With r2SCAN+rVV10, we obtain for the reaction Hf(THF)* + 4 F* → Hf vacancy + HfF4(THF)(g) at a top Hf atom (originally bonded to 6 F) on HfF4(100) (lateral cell area of 1.52 nm²) (remark: not checked against measurements) an energy to desorb the etch product of 4.33 eV.

With rev-vdW-DF2//r2SCAN+rVV10, we obtain for the reaction Zr(acac)* + 3 F* → Zr vacancy + ZrF3(acac)(g) at a top Zr atom (originally bonded to 6 F) on β-ZrF4(-111) (1.80 nm² cell) (remark: not checked against measurements) an energy to desorb the etch product of 2.16 eV.

Calculations on the reaction AlH3* → Al vacancy + AlH3(g) at a top Al atom (originally bonded to 5 F) on α-AlF3(01-12) at the pentacoordinated surface site (lateral cell area of 1.92 nm²) with HSE06-D3(BJ)//r2SCAN+rVV10 (remark: not checked against measurements) yield an energy to desorb the etch product of 3.78 eV.

Calculations on the reaction Al(CF3COO)* + 2 F* → Al vacancy + AlF2(CF3COO)(g) at a top Al atom (originally bonded to 3 O and 3 F) on surface-fluorinated α-Al2O3(0001), 15.3 F nm⁻² (lateral cell area of 1.37 nm²) with ωB97M-V//r2SCAN+rVV10 (remark: not checked against measurements) yield an energy to desorb the etch product of 3.72 eV.

With rev-vdW-DF2//r2SCAN+rVV10, we obtain for the reaction Hf(dmae)* + 3 F* → Hf vacancy + HfF3(dmae)(g) (dmae = 2-dimethylaminoethoxide) at a top Hf atom (originally bonded to already come out onto the surface, 6.3 Å from its site, and has 6 F) on F-terminated m-HfO2(-111) (18.3 F nm⁻²) (rebuilt surface geometry, in-plane cell area 1.31 nm²) (remark: not checked against measurements; the surface has many rebuilt forms, and lower ones may exist; the surface is metastable, as it has a lower form) an energy to desorb the etch product of 2.47 eV.

Calculations on the reaction Ga(HCOO)3* → Ga vacancy + Ga(HCOO)3(g) at a top Ga atom (originally bonded to 3 F and 2 O) on fluorinated β-Ga2O3(010), with 11.6 F per nm² (1.37 nm² cell) with r2SCAN+rVV10 (remark: not checked against measurements; a state may be metastable; the surface is metastable, as it has a lower form) yield an energy to desorb the etch product of 5.72 eV.

Calculations on the reaction In(hfac)2* + F* → In vacancy + InF(hfac)2(g) at a top In atom (originally bonded to 3 O and 3 F) on fluorinated (111) facet of bixbyite In2O3 carrying 3.4 F per square nanometre (lateral cell area of 1.78 nm²) with r2SCAN+rVV10 (remark: not checked against measurements; a state may be metastable) yield an energy to desorb the etch product of 5.08 eV.